{"compound": "triclinic C6H8Al2O4", "space_group": "P-1", "system": "uniaxial strain ∥ [001]: +2%, transverse dimensions constant", "method": "HSE06+D3(BJ)", "electron effective mass m* [m_e]": 0.79}
{"compound": "orthorhombic Dy2FeRu3Si4", "space_group": "C222", "method": "MACE-MPA-0 (machine-learned potential)", "volume per atom [A^3/atom]": 16.4}
{"compound": "tetragonal SrCuIn3", "space_group": "I4mm", "method": "PBEsol", "E_form [eV/atom]": -0.32}
{"compound": "monoclinic C10H6Tl2F4N4", "space_group": "C2/m", "method": "rVV10", "remark": "doubtful", "orientationally averaged effective hole mass (harmonic average) [m_e]": 2.457}